First-principles data

monoclinic yttrium oxytungstate, Li_Y by r2SCAN, against HSE06's band edges -> depth of the donor charge transition level from the CBM 3.45 eV, acceptor level above the VBM 1.58 eV, depth of the deepest CTL from the closest band edge 1.58 eV
beta-bismuth tetratitanate, vanadium substitutional on Bi by r2SCAN, against HSE06's band edges -> depth of the donor charge transition level from the CBM 1.39 eV, acceptor level above the VBM 2.69 eV, depth of the deepest CTL from the closest band edge 1.46 eV
monoclinic divanadium pentoxide (space group C2/m, No. 12), Cr_V by r2SCAN+rVV10, against HSE06's band edges -> depth of the donor charge transition level from the CBM 1.74 eV, acceptor level above the VBM 3.00 eV, depth of the deepest CTL from the closest band edge 1.40 eV
cubic Mg3HgTe4 (space group P-43m, No. 215), Al_i by r2SCAN+rVV10, against HSE06's band edges -> depth of the donor charge transition level from the CBM 0.31 eV, acceptor level above the VBM 1.77 eV
trigonal SrCa2O3 (space group P-3m1, No. 164), Fe_i by r2SCAN, against HSE06's band edges -> depth of the donor charge transition level from the CBM 0.74 eV, acceptor level above the VBM 4.87 eV, depth of the deepest CTL from the closest band edge 2.20 eV
Li5TaO5 (space group C2/m), Ti on Ta's site by r2SCAN, against HSE06's band edges -> depth of the donor charge transition level from the CBM 4.44 eV, defect-related photoluminescence (PL) peak energy 2.87 eV, classical energy barrier to non-radiative capture at the defect 1.48 eV
tetragonal Cd3BeS4 (space group I-42m, No. 121), Ge_Cd by r2SCAN, against HSE06's band edges -> depth of the donor charge transition level from the CBM 1.36 eV, depth of the deepest CTL from the closest band edge 1.34 eV
orthorhombic Al2SnO5 (space group Cmcm, No. 63), Pt_Al by r2SCAN, against HSE06's band edges -> depth of the donor charge transition level from the CBM 1.49 eV, acceptor level above the VBM 3.61 eV, depth of the deepest CTL from the closest band edge 1.49 eV